Calculated properties

Li₄Mg₂GeSe₂ in P3̄m1 / r2SCANh / computed energy band gap: 1.17 eV
KLuGa₂S₅ in P4̄m2 / r2SCAN+rVV10 / D_calc: 4.24 g/cm3 / cohesive energy Ec: 4.36 eV per atom
Sc₃WN₅ in R3̄ / r²SCAN / bulk modulus K: 122 GPa
Cu₃Mg₅CoO₉ in P1̄, (100) surface plane / r²SCAN / γ_surf: 1.15 J m-2
Y₂Al₂₅N₂₇ in F222 / r²SCAN / ΔHf: -1.55 eV per atom
TlSr16Bi8Sc6RhO48 in P-1 / r2SCANh / ΔHf: -2.47 eV per atom
CuZn2InO4 in P-3m1 / r²SCAN / total magnetic moment per atom: 0.00 Bohr magnetons per atom
PdInSe2 in R-3m / r²SCAN / computed energy band gap: 0.00 eV